1. zincite (zinc oxide), migration of the nickel interstitial, path: the lowest for long-range travel within one plane, charge +2: DFT-HSE06 (remark: a rival form or path lies close; the supercell may bias an open shell's anisotropy; not checked against measurements) slope of the migration barrier with tensile biaxial strain in the (001) plane -44 meV/%, slope of the migration barrier with tensile strain under uniaxial stress along [100] (minimum over orientations) -32 meV/%, slope of the migration barrier with tensile strain under uniaxial stress along [100] (maximum over orientations) 10 meV/%
2. hafnium silicate (HfSiO4) (I41/amd), migration of the ruthenium interstitial, path: the lowest for long-range travel along one line, charge +2: DFT-HSE06 (remark: a change of spin could lower the barrier; the supercell may bias an open shell's anisotropy; not checked against measurements) slope of the migration barrier with tensile biaxial strain in the (001) plane -278 meV/%, slope of the migration barrier with tensile strain under uniaxial stress along [100] -132 meV/%